DFT results

RPBE-D3//r²SCAN+rVV10 run on pyridine adsorbed on α-cristobalite SiO2(101) with 4.9 single silanols per nm², adsorbed as the whole molecule, 0.61 per square nanometre (remark: the same calculation in r2SCAN+rVV10 missed its lab check) finished: binding energy to the surface (negative if bound) = -0.84 eV
RPBE-D3//r²SCAN+rVV10 run on NiCp2 adsorbed on Si(100)-(2×1), with one Cl on each dimer atom, adsorbed as the whole molecule, 0.85 per square nanometre (remark: not checked against measurements; the gap nearly closes, so it's sensitive to the cell and method) finished: binding energy to the surface (negative if bound) = -0.53 eV